Simulation summary

In3AlP3Bi (space group Cm) by PET-OMat-S+D3(BJ) (machine-learned potential) (remark: without LO-TO splitting) => maximum zone-center phonon frequency (no LO-TO splitting) 396 cm-1
Ta2NbSi2 (space group P4/mbm) by DFT-PBEsol (remark: without LO-TO splitting) => maximum zone-center phonon frequency (no LO-TO splitting) 472 cm-1
SrCaSb4 (space group P-1), -0.5% biaxial strain in the (001) plane by PET-OMat-S (machine-learned potential) (remark: without LO-TO splitting) => maximum zone-center phonon frequency (no LO-TO splitting) 160 cm-1
tin dioxide (SnO2) (space group P21/c) by hybrid DFT (HSE06) (remark: without LO-TO splitting) => maximum zone-center phonon frequency (no LO-TO splitting) 707 cm-1 [observed: SnO2 (rutile, P42/mnm): highest zone-centre phonon 776 cm⁻¹ (B2g Raman)]
Heusler HfPd2Sn by HISS+SOC (remark: without LO-TO splitting) => maximum zone-center phonon frequency (no LO-TO splitting) 148 cm-1
CuSnPTe (space group R3m), at the lattice parameters of CuSnAsTe by DFT-PBEsol (remark: without LO-TO splitting) => maximum zone-center phonon frequency (no LO-TO splitting) 314 cm-1
magnesium acetylide (MgC2) (space group P42/mnm) by DFT (r2SCAN) (remark: without LO-TO splitting) => maximum zone-center phonon frequency (no LO-TO splitting) 1978 cm-1
In4Al2As3P3 (space group P3m1) by DFT (r2SCAN) (remark: without LO-TO splitting) => maximum zone-center phonon frequency (no LO-TO splitting) 439 cm-1